Relaxed structures from a DFT study of B2H6 adsorbed on α-cristobalite SiO2(101) with 4.9 F per nm²

They can include metastable forms and reference structures, such as a clean host or a free molecule. Learned potentials proposed many of the starting structures, and made any amorphous part.

A slab (B2F8H14O56Si32), relaxed in r2SCAN+rVV10 with the first 40 atoms held:
112
Lattice="12.8567 0 0 -2.0524 12.6918 0 0 0 29" pbc="T T F"
H 7.08 2.814 5
H 3.353 5.987 5
H -0.375 9.16 5
H 8.755 12.333 5
H 1.73 0.184 5.474
H 10.859 3.357 5.474
H 7.132 6.53 5.474
H 3.405 9.703 5.474
O 5.86 1.102 6.332
O 2.133 4.275 6.332
O 11.262 7.448 6.332
O 7.535 10.621 6.332
Si 6.589 2.542 6.355
Si 2.862 5.715 6.355
Si -0.866 8.888 6.355
Si 8.264 12.061 6.355
Si 2.254 0.294 6.843
O 9.267 0.518 6.773
Si 11.383 3.467 6.843
O 5.539 3.691 6.773
Si 7.656 6.64 6.843
O 1.812 6.864 6.773
Si 3.929 9.813 6.843
O 10.941 10.037 6.773
O 0 2.816 6.898
O 9.129 5.989 6.898
O 5.402 9.162 6.898
O 1.675 12.335 6.898
Si 5.232 0.017 7.345
O 2.383 1.84 7.29
Si 1.505 3.19 7.345
O 11.512 5.013 7.29
Si 10.634 6.363 7.345
O 7.785 8.186 7.29
Si 6.907 9.536 7.345
O 4.058 11.358 7.29
O 7.806 2.577 7.414
O 4.078 5.75 7.414
O 0.351 8.923 7.414
O 9.48 12.096 7.414
Si 9.104 1.719 7.844
Si 5.376 4.891 7.845
Si 1.649 8.064 7.845
Si 10.778 11.238 7.845
O 10.408 2.673 7.866
O 6.68 5.846 7.866
O 2.953 9.019 7.866
O -0.774 12.192 7.865
O 5.267 0.644 8.835
O 1.535 3.817 8.835
O 10.662 6.995 8.833
O 6.936 10.166 8.833
O 8.901 1.124 9.327
O 5.176 4.297 9.331
O 1.448 7.468 9.329
O 10.575 10.645 9.331
Si 4.709 0.362 10.322
O 0.252 2.094 10.318
Si 0.985 3.534 10.324
O 9.374 5.272 10.307
Si 10.11 6.71 10.322
O 5.648 8.444 10.31
Si 6.387 9.881 10.322
O 1.916 11.618 10.306
O 3.664 1.518 10.734
O -0.064 4.686 10.739
O 9.058 7.857 10.743
O 5.336 11.03 10.741
Si 9.515 1.275 10.815
Si 5.788 4.445 10.821
Si 2.059 7.617 10.819
Si -1.669 10.786 10.821
O 10.985 0.616 10.875
O 7.259 3.787 10.886
O 3.53 6.958 10.885
O -0.196 10.13 10.879
O 9.66 2.827 11.236
O 5.929 5.997 11.242
O 2.203 9.17 11.238
Si 12.49 0.983 11.308
Si 8.768 4.161 11.304
Si 5.038 7.333 11.304
Si 1.31 10.505 11.3
O -1.531 12.337 11.251
O 5.916 0.39 11.392
O 2.2 3.576 11.384
O 11.326 6.746 11.381
O 7.602 9.921 11.381
O 8.524 0.502 11.819
Si 3.504 2.725 11.796
O 4.807 3.667 11.831
Si -0.226 5.897 11.795
O 1.076 6.84 11.829
Si 8.903 9.069 11.802
O 10.217 9.993 11.827
Si 5.178 12.244 11.793
F 12.525 1.562 12.771
F 8.807 4.736 12.766
F 5.073 7.909 12.767
F 1.347 11.079 12.764
F 3.298 2.138 13.233
F -0.433 5.316 13.235
F 8.688 8.487 13.239
F 4.997 11.67 13.242
H 8.716 11.888 13.355
H 9.643 1.641 14.362
B 8.509 11.971 14.525
H 7.263 12.34 14.707
H 11.118 0.375 14.983
B 9.87 0.765 15.134
H 8.764 11.075 15.261
H 9.645 0.877 16.295

A slab (B2F8H14O56Si32), relaxed in r2SCAN+rVV10 with the first 40 atoms held:
112
Lattice="12.8567 0 0 -2.0524 12.6918 0 0 0 29" pbc="T T F"
H 7.08 2.814 5
H 3.353 5.987 5
H -0.375 9.16 5
H 8.755 12.333 5
H 1.73 0.184 5.474
H 10.859 3.357 5.474
H 7.132 6.53 5.474
H 3.405 9.703 5.474
O 5.86 1.102 6.332
O 2.133 4.275 6.332
O 11.262 7.448 6.332
O 7.535 10.621 6.332
Si 6.589 2.542 6.355
Si 2.862 5.715 6.355
Si -0.866 8.888 6.355
Si 8.264 12.061 6.355
Si 2.254 0.294 6.843
O 9.267 0.518 6.773
Si 11.383 3.467 6.843
O 5.539 3.691 6.773
Si 7.656 6.64 6.843
O 1.812 6.864 6.773
Si 3.929 9.813 6.843
O 10.941 10.037 6.773
O 0 2.816 6.898
O 9.129 5.989 6.898
O 5.402 9.162 6.898
O 1.675 12.335 6.898
Si 5.232 0.017 7.345
O 2.383 1.84 7.29
Si 1.505 3.19 7.345
O 11.512 5.013 7.29
Si 10.634 6.363 7.345
O 7.785 8.186 7.29
Si 6.907 9.536 7.345
O 4.058 11.358 7.29
O 7.806 2.577 7.414
O 4.078 5.75 7.414
O 0.351 8.923 7.414
O 9.48 12.096 7.414
Si 9.104 1.718 7.845
Si 5.377 4.892 7.844
Si 1.649 8.064 7.845
Si 10.778 11.237 7.845
O 10.408 2.673 7.866
O 6.68 5.847 7.865
O 2.953 9.018 7.865
O -0.774 12.192 7.866
O 5.259 0.649 8.833
O 1.536 3.82 8.833
O 10.669 6.993 8.833
O 6.938 10.162 8.835
O 8.903 1.122 9.329
O 5.177 4.299 9.329
O 1.443 7.471 9.33
O 10.577 10.641 9.329
Si 4.709 0.355 10.321
O 0.243 2.099 10.31
Si 0.985 3.535 10.321
O 9.385 5.271 10.311
Si 10.121 6.709 10.323
O 5.66 8.435 10.318
Si 6.39 9.877 10.325
O 1.927 11.605 10.3
O -0.06 4.688 10.741
O 9.072 7.861 10.739
O 5.34 11.028 10.741
Si 9.516 1.27 10.819
O 3.648 1.491 10.751
Si 5.792 4.436 10.819
Si 2.06 7.616 10.818
Si -1.665 10.789 10.818
O 10.986 0.608 10.884
O 7.268 3.788 10.876
O 3.533 6.96 10.867
O -0.195 10.129 10.88
O 9.663 2.822 11.24
O 2.205 9.166 11.245
O -1.522 12.343 11.236
Si 12.494 0.985 11.302
Si 8.774 4.159 11.303
O 5.922 5.986 11.255
Si 5.037 7.325 11.305
Si 1.314 10.502 11.3
O 5.925 0.394 11.38
O 2.204 3.568 11.377
O 11.334 6.746 11.385
O 7.606 9.92 11.383
O 8.532 0.492 11.828
Si 3.503 2.715 11.795
O 4.822 3.629 11.812
Si -0.219 5.896 11.801
O 1.081 6.84 11.831
Si 8.91 9.07 11.797
O 10.212 10.013 11.832
Si 5.178 12.24 11.795
F 12.531 1.556 12.767
F 8.808 4.732 12.767
F 5.064 7.908 12.767
F 1.348 11.085 12.76
F 3.296 2.157 13.246
F -0.426 5.313 13.239
F 8.701 8.488 13.236
F 4.972 11.66 13.236
H 3.304 5.463 13.412
H 5.974 4.767 14.284
B 3.552 5.489 14.577
H 4.624 6.22 14.768
H 4.08 4.34 14.927
B 5.165 5.067 15.102
H 2.724 5.794 15.371
H 5.423 5.09 16.261

A slab (B2F8H14O56Si32), relaxed in r2SCAN+rVV10 with the first 40 atoms held:
112
Lattice="12.8567 0 0 -2.0524 12.6918 0 0 0 29" pbc="T T F"
H 7.08 2.814 5
H 3.353 5.987 5
H -0.375 9.16 5
H 8.755 12.333 5
H 1.73 0.184 5.474
H 10.859 3.357 5.474
H 7.132 6.53 5.474
H 3.405 9.703 5.474
O 5.86 1.102 6.332
O 2.133 4.275 6.332
O 11.262 7.448 6.332
O 7.535 10.621 6.332
Si 6.589 2.542 6.355
Si 2.862 5.715 6.355
Si -0.866 8.888 6.355
Si 8.264 12.061 6.355
Si 2.254 0.294 6.843
O 9.267 0.518 6.773
Si 11.383 3.467 6.843
O 5.539 3.691 6.773
Si 7.656 6.64 6.843
O 1.812 6.864 6.773
Si 3.929 9.813 6.843
O 10.941 10.037 6.773
O 0 2.816 6.898
O 9.129 5.989 6.898
O 5.402 9.162 6.898
O 1.675 12.335 6.898
Si 5.232 0.017 7.345
O 2.383 1.84 7.29
Si 1.505 3.19 7.345
O 11.512 5.013 7.29
Si 10.634 6.363 7.345
O 7.785 8.186 7.29
Si 6.907 9.536 7.345
O 4.058 11.358 7.29
O 7.806 2.577 7.414
O 4.078 5.75 7.414
O 0.351 8.923 7.414
O 9.48 12.096 7.414
Si 9.104 1.718 7.846
Si 5.376 4.891 7.845
Si 1.649 8.065 7.845
Si 10.779 11.239 7.843
O 10.408 2.673 7.866
O 6.68 5.846 7.866
O 2.953 9.019 7.865
O -0.774 12.194 7.865
O 5.264 0.645 8.834
O 1.534 3.817 8.834
O 10.658 6.992 8.834
O 6.936 10.161 8.835
O 8.905 1.124 9.332
O 5.173 4.296 9.33
O 1.447 7.473 9.331
O 10.582 10.648 9.328
Si 4.709 0.361 10.321
O 0.242 2.091 10.304
Si 0.977 3.531 10.321
O 9.369 5.26 10.301
Si 10.101 6.701 10.32
O 5.632 8.444 10.309
Si 6.378 9.879 10.322
O 1.919 11.615 10.308
O 3.66 1.515 10.734
O -0.071 4.684 10.736
O 9.041 7.84 10.743
O 5.333 11.036 10.734
Si 9.508 1.271 10.827
Si 5.779 4.445 10.822
Si 2.051 7.618 10.825
Si -1.671 10.785 10.822
O 10.981 0.616 10.898
O 7.249 3.784 10.892
O 3.521 6.955 10.895
O -0.196 10.135 10.892
O 5.922 5.998 11.242
O 2.198 9.17 11.249
Si 12.491 0.986 11.308
O 9.648 2.823 11.251
Si 8.758 4.159 11.306
Si 5.03 7.333 11.307
Si 1.311 10.509 11.31
O -1.536 12.336 11.258
O 5.919 0.398 11.387
O 2.188 3.567 11.386
O 11.313 6.738 11.383
O 7.588 9.908 11.387
O 8.524 0.492 11.832
Si 3.496 2.721 11.795
O 4.794 3.668 11.831
Si -0.236 5.893 11.795
O 1.063 6.84 11.829
Si 8.893 9.058 11.795
O 10.202 9.984 11.805
Si 5.172 12.24 11.798
F 12.552 1.582 12.764
F 8.797 4.745 12.764
F 5.072 7.907 12.769
F 1.356 11.094 12.768
F 3.289 2.132 13.233
F -0.439 5.308 13.234
F 8.697 8.489 13.242
F 4.964 11.652 13.234
H 9.225 11.795 13.742
H -1.177 10.272 14.138
H -1.754 12.209 14.432
B 9.853 11.949 14.743
B -1.528 11.035 14.979
H 10.076 10.773 15.286
H 11.549 0.018 15.582
H -0.907 11.193 15.979
